Simulation summary

- InGaZnO4 (amorphous, low density, 4.75 g/cm³), H atom (of a hydroxyl; nearest O at 0.966 and 2.65 Å; its O has Ga at 1.89 Å (which has 4 O), Zn at 2.02 Å (4 O)) at an O vacancy holding two H (charge +2; as one H on metal and a hydroxyl; the missing O was bonded to 2 In and 1 Zn; nearest metals In at 2.0 Å, Zn at 2.5 Å, Zn at 2.8 Å, Zn at 3.7 Å and Ga at 4.0 Å): LAK on r2SCAN geometries (remark: such values missed their lab check, which had only other elements; a learned potential made the glass; includes a lasting rearrangement of the glass) C_Q(²H) 0.300 MHz, EFG asymmetry parameter η 0.05